* Al₂Cu₃Co₃ [#166], (10-10) surface, 3.5 Å thin film: GGA-PBEsol density of states N(E) averaged over approximately EF ± 0.2 eV 0.764 states/eV per atom, spin polarization P close to the Fermi level -36.62 %, maximum atom-resolved spin moment 1.418 μ_B
* fcc Ag, (001) surface, 8.2 Å thin film: revPBE calculated bandgap energy 0.00 eV [experiment: bulk Ag (Fm-3m): band gap = 0 eV (a metal, no gap)]
* Si5GeN8 [Pm], neutral Si vacancy (site 3 of 5), 28-atom cell, from the pure elements: r²SCAN formation energy 11.93 eV
* rock-salt TaC, (110) surface, 9.4 Å thin film: vdW-DF-C09 density of states N(E) averaged over approximately EF ± 0.2 eV 0.354 states/eV per atom
* PtTe [R-3m], In substituting for Pt, 1 in 14: GGA-PBE density of states N(E) averaged over approximately EF ± 0.4 eV 0.462 states/eV per atom
* Sb₆Se₄Te₅ [#1], neutral Te antisite on the Se site (Te_{Se}) (site 2 of 4), 30-atom supercell, elemental reference states: PBE+D3(BJ) formation energy 0.34 eV
* AlHf₄N₃ [#194]: GGA-PBE a 3.204 Å, unit-cell parameter c 24.85 Å
* wurtzite CdTe: PET-OMAD-S+D3(BJ) (machine-learned potential) enthalpy of formation -0.27 eV per atom [experiment: CdTe (zincblende, F-43m): formation enthalpy = -22.1 kcal/mol]
* Sn₂Ta₂Se₇S, atomically thin sheet: SevenNet-0 (machine-learned potential) enthalpy of mixing from the two-dimensional end members TaSnS₄ and TaSnSe₄ of the same structure type -8.976 meV/atom
* Sb₃GaSeS₃Te₂ [#8], atomically thin sheet, 2 monolayers: r2SCAN+D3(BJ) (remark: doubtful: the gap is so narrow that the bands may be inverted) orientationally averaged effective hole mass (harmonic average) 0.575 m_0
* ZrGe2Si3N8 [Pm]: GGA-PBEsol calculated largest Eg near the Fermi energy 2.427 eV, calculated occupied-unoccupied gap 2.427 eV
* PtPd, (101) film, about 14 Å thick ({111} on the underlying cubic axes), with Au for the outermost Pt: GGA-PBEsol vacuum work function 5.43 eV
* SnAu₂Sc₂Ge [#115]: GGA-PBEsol G_VRH 47.46 GPa, isotropic Young's modulus in the Voigt–Reuss–Hill (VRH) scheme 123.7 GPa, elastic stiffness constant C11 176.2 GPa, elastic stiffness constant C12 54.73 GPa
* MgZnO2 [R-3m], N substituting for O, 1 in 14: GGA-PBE total spin moment ms of the cell 1 μ_B, maximum atom-resolved spin moment 0.323 μ_B
* β-Si₃N₄, (0001) surface, 7.3 Å thin film: HSE calculated bandgap energy 3.13 eV [experiment: bulk Si3N4 (amorphous): band gap = 5.0 eV (stoichiometric)]
* NbTiSr₂O₆ [#87], La dopant on a Sr site (La_{Sr}), 1 out of 6: GGA-PBEsol energy of substitution -0.17 eV
* skippenite (Bi2Se2Te) [R-3m], sheet, 1 layer: r2SCAN+D3(BJ) ionization potential 6.16 eV
* GaThSi [#119], (100) surface, 4.2 Å thin film: r2SCAN+D3(BJ)-ATM surface energy 1.41 J m-2
* NbSi₂C₃ [#146], B dopant on a C site (B_{C}) (site 2 of 4), 1 out of 12: GGA-PBE a 5.540 Å, unit-cell parameter c 16.10 Å, average of the 4 shortest interatomic distances from the doping site 2.047 Å, ΔV_atom/V_atom 1.280 %
* Al₂InSbAs₂ [#44], (100) surface, 10.5 Å thin film: HSE calculated bandgap energy 1.22 eV
* SiC4 [R3m], N substituting for C (site 8 of 8), 1 in 32: LDA calculated occupied-unoccupied gap 0.000 eV
* MgGe₅O₆ [#25]: rVV10 enthalpy of formation -1.43 eV per atom
* Si₂GeO₆ [#5], Sb dopant on a Ge site (Sb_{Ge}), 1 out of 4: GGA-PBEsol total spin moment ms of the cell 1 μ_B, maximum atom-resolved spin moment 0.160 μ_B
* ZrNa₄CO₆ [#5], (100) surface, 4.7 Å thin film: GGA-PBE ionization potential 4.13 eV
* CuPtO₂ [#53], (110) surface, 9.9 Å thin film: GGA-PBEsol vacuum work function 5.13 eV
* SnTiZr₂N₄Cl₄ [#42], atomically thin sheet, 2 monolayers: PBE+D3(BJ) cleaving energy 0.25 J m-2
* Tl₂O₃ [#167], neutral Tl vacancy (V_{Tl}), simulation box of 30 atoms: GGA-PBE (remark: doubtful: the moment doesn't fit the electron count, so bands are partly filled on this k-mesh) total spin moment ms of the cell 3.125 μ_B, maximum atom-resolved spin moment 0.514 μ_B
* Co₆TaTi [#123], Mo dopant on a Ta site (Mo_{Ta}), 1 out of 4: LDA energy of substitution 0.58 eV
* GaIn₂As₃ [#119], neutral Ga vacancy (V_{Ga}), 30-atom supercell, elemental reference states: PBE+D3(BJ) (remark: doubtful: it includes the strain energy of another functional's geometry) formation energy 3.17 eV
* Ga₂AsN [#8]: HSE06+D4 calculated bandgap energy 1.31 eV
* Al₂GaIn₂P₅ [#8], (010) surface, 6.0 Å thin film: HSE06@PBE calculated bandgap energy 1.25 eV
* Ga₂Pt₂Y [#139], (100) surface, 6.2 Å thin film: GGA-PBE surface energy 1.34 J m-2